DFT results

| Formula | System | Theory | Remark | Result |
|---|---|---|---|---|
| germanium-I | (Al_Ge + Bi_Ge) complex, at the measured lattice, charge 0, atom: Ge with 1 Al at 2.42 Å and 3 Ge at 2.44 Å, 2.4 Å from the defect | r2SCAN ΔSCF | such values missed their lab check; one k-point can split like atoms by about 0.3 eV | change in germanium 2p binding energy from its perfect-crystal value -0.37 eV; initial-state Ge 2p binding-energy shift with respect to the pristine crystal -0.35 eV; final-state term of the Ge 2p CLS (referenced to the defect-free bulk) -0.02 eV |
| GeO2 on Ge(001) | Ge atom (bonded to 4 Ge at 2.45 to 2.50 Å; 3.2 Å from the defect's centre; 2.0 Å into the Ge from the interface) at interstitial H (charge +1; 4.1 Å into the Ge from the interface) in a stack | PBEsol ΔSCF on HSE06 geometries | atoms' shifts narrowly missed their lab check; one small model of the interface | binding-energy shift of the Ge 2p photoemission line from its mean position in the defect-free Ge interior 0.23 eV; Ge 2p core-level shift in the initial-state approximation, relative to the average for atoms inside the germanium in the absence of the defect 0.27 eV; contribution of final-state effects to ΔE_B(Ge 2p), measured from the mean E_B inside the Ge without the defect -0.04 eV |
| Si₀.₅Ge₀.₅ grown pseudomorphically on Si(001) | Ge atom (bonded to 3 Si at 2.39 to 2.59 Å and 1 Ge at 2.51 Å; 2.1 Å from the defect's centre; 2.1 Å into the Si0.5Ge0.5 from the interface) at a Ge vacancy (charge -2; 0.7 Å into the Si0.5Ge0.5 from the interface) in a stack | HSE06 ΔSCF | atoms' shifts narrowly missed their lab check; one small model of the interface | Ge 2p BE shift vs. the same atom without the defect -0.79 eV |